Calculated properties

tantalum trialuminide (TaAl3) (I4/mmm, No. 139) (D0₂₂, isotropic in-plane tension of (100), free to relax along the normal) was studied in RPBE (remark: past the first instability in r2SCAN), where its mean in-plane true stress (at 9% biaxial strain) equals 13.9 GPa, its mean in-plane true stress (at 10% biaxial strain) equals 13.9 GPa, its mean in-plane true stress (at 10.5% biaxial strain) equals 13.7 GPa, its mean in-plane true stress (at 11% biaxial strain) equals 13.2 GPa and its mean in-plane true stress (at 12% biaxial strain) equals 7.51 GPa.